Within HSE06, Lu substituting for Y in Y2ScAlO6 [P2_1/c] (substitution level 1/8) is found to have a substitution energy of 0.23 eV.

Sb substituting for S (site 2 of 3) in Y3CuSiS7 [P6_3] (substitution level 1/14) was studied in GGA-PBEsol (remark: doubtful), where its substitution energy equals 3.68 eV.

P substituting for Sb (site 3 of 3) in InGa4As2Sb3 [R3m] (1 in 9) was studied in HSE06 (remark: doubtful: it includes the strain energy of another functional's geometry), where its substitution energy equals -0.26 eV.

Zn substituting for Cd (site 3 of 3) in CuCd6InO8 [P-42m] (substitution level 1/12) was studied in N12 (remark: doubtful: it includes the strain energy of another functional's geometry), where its substitution energy equals -0.95 eV.

Be substituting for Pb (site 2 of 2) in trilead tetraoxide (Pb3O4) [Pbam] (substitution level 1/12) was studied in GGA-PBEsol, where its substitution energy equals -1.68 eV.

Within r²SCAN, Cd substituting for Mg in MgY2N [P6_3/mmc] (substitution level 1/8) is found to have a substitution energy of -0.37 eV.

P substituting for Se (site 3 of 4) in ordered Hf0.75Ti0.25Se2 [P-3m1] (substitution level 1/24) was studied in HSE06+D3(BJ), where its substitution energy equals 1.89 eV.

P substituting for Te (site 1 of 3) in MgCd5Te6 [P-4m2] (substitution level 1/12) was studied in GGA-PBEsol, where its substitution energy equals 1.58 eV.

Sn substituting for Ga (site 1 of 2) in ScInGaN3 [C2/m] (substitution level 1/4) was studied in PET-MAD-S 1.6 (machine-learned potential), where its substitution energy equals 0.55 eV.

Se substituting for Te in Ba2CuTeO6 [I4/mmm] (1 in 4) was studied in TM (remark: doubtful: it includes the strain energy of another functional's geometry), where its substitution energy equals 2.60 eV.

Sm substituting for La in LaAg4Zn [F-43m] (substitution level 1/4) was studied in GGA-PBEsol, where its substitution energy equals 0.15 eV.

Te substituting for S (site 3 of 3) in SrAg2GeS3Se [P1] (substitution level 1/12) was studied in PET-OMat-S+D3(BJ) (machine-learned potential), where its substitution energy equals 1.05 eV.

Within r2SCAN-L, As substituting for O (site 3 of 3) in ZrSi2O6 [C2/c] (substitution level 1/24) (remark: doubtful: it includes the strain energy of another functional's geometry) is found to have a substitution energy of 6.66 eV.

Pb substituting for Zn in stannite CZGeS [I-42m] (substitution level 1/4) was studied in r²SCAN, where its substitution energy equals 1.97 eV.

As substituting for S (4-fold site) in AgBS2 [R3c] (substitution level 1/12) was studied in PET-MAD-S 1.6 (machine-learned potential), where its substitution energy equals 1.90 eV.

Within HSE06, P substituting for Te in Hf5Te4 [I4/m] (1 in 12) is found to have a substitution energy of -0.45 eV.

Zr substituting for La in La2Rh3AuSb4 [C222] (1 in 6) was studied in GGA-PBEsol, where its substitution energy equals 2.60 eV.

O substituting for N (site 5 of 5) in ordered In0.8Ga0.2N [R3m] (substitution level 1/15) was studied in optPBE-vdW (remark: doubtful: it includes the strain energy of another functional's geometry), where its substitution energy equals -2.53 eV.

Within r²SCAN, P substituting for S (site 5 of 8) in Sn3Pt2S8Se2 [P3m1] (substitution level 1/24) (remark: doubtful: it includes the strain energy of another functional's geometry) is found to have a substitution energy of 0.88 eV.

Ag substituting for Zn in CaMgZn2Al2 [P-3m1] (substitution level 1/12) was studied in mBEEF (remark: doubtful: it includes the strain energy of another functional's geometry), where its substitution energy equals -0.36 eV.

Cu substituting for Ni (site 2 of 3) in Sr2Ni4Ga3Sn [C222] (substitution level 1/12) was studied in HSE06, where its substitution energy equals 0.22 eV.

Ni substituting for Ag in BaSrPdAg [F-43m] (1 in 8) was studied in PET-OMat-S (machine-learned potential), where its substitution energy equals 1.02 eV.

Within r²SCAN, Nb substituting for Ge in argutite (germanium(IV) oxide) (substitution level 1/16) is found to have a substitution energy of -2.05 eV.

Zr substituting for Ta in potassium metatantalate (KTaO3) [C2/m] (substitution level 1/6) was studied in r²SCAN, where its substitution energy equals 1.24 eV.